First-principles data

We ran r²SCAN on the (113) surface of Pt5ZnSi (space group P4/mmm) and found that its work function is 5.19 eV.
We ran r2SCAN+rVV10 on the (11-22) surface of HfBe2 (space group P6/mmm) and found that its work function is 4.02 eV.
When the (114) facet of Ga2Sc3Ge3 (space group No. 63) is calculated with r²SCAN, the work function is 4.19 eV.
When the (100) facet of MgBa2Li6 (space group No. 12) is calculated with r2SCAN+rVV10, the work function is 2.51 eV.
When the (001) surface of Ti2CrRh (space group P4/mmm) is calculated with r²SCAN, the work function is 3.92 eV.
We ran r²SCAN on the (115) facet of Au4Cu15Ge (space group No. 123) and found that its work function is 4.88 eV.
When the (221) facet of SnAg2Lu2 (space group No. 127) is calculated with r²SCAN, the work function is 3.58 eV.
We ran r2SCAN+rVV10 on the (21-30) surface of Y4GaN3 (space group P63/mmc) and found that its work function is 2.42 eV.
When the (312) facet of Nb8Ta7HfC16 (space group No. 2) is calculated with r²SCAN, the work function is 3.56 eV.
When the (0001) facet of Al2CeGe2 (space group No. 164) is calculated with r2SCAN+rVV10, the work function is 4.25 eV.
We ran GGA-PBEsol on the (001) facet of Pd2Ti (space group No. 139) and found that its work function is 4.75 eV.
When the (211) facet of VYB4 (space group No. 55) is calculated with r²SCAN, the work function is 3.90 eV.